Computed values

Q: What does r2SCAN meta-GGA give for CuGa₄Pd₃Sr₂ (space group #115)?
A: The absorption of a small sphere in water (400 to 700 nm) is 33 μm²/μm³ and the absorption of a small sphere in water (700 to 1350 nm) is 3.7 μm²/μm³.

Task: estimate the r2SCAN meta-GGA result for niobium mononitride (NbN) (space group #189).
Answer: absorption of a small sphere in water (400 to 700 nm) 9.5 μm²/μm³ and absorption of a small sphere in water (700 to 1350 nm) 4.7 μm²/μm³